DFT results

Crystal, Symmetry, Case, Theory, Remark, Highest Γ-point phonon frequency [cm⁻¹]
monoclinic lithium yttrium lutetium arsenide Li₆YLuAs₄, C2/m, +2% (100) biaxial strain, GGA-PBEsol, without LO-TO splitting, 445
orthorhombic La₂AgCu₃ intermetallic, Pmm2, -, PET-OMat-S (machine-learned potential), without LO-TO splitting, 180
tetragonal zirconium titanium tin antimonide Zr₂Ti₂SnSb, I4mm, constrained to the Zr₂Ti₂BiSb lattice, r²SCAN, without LO-TO splitting, 288
tetragonal Y₂Sc₂Ge₂N, I4/mmm, -, PET-OMat-S (machine-learned potential), without LO-TO splitting, 504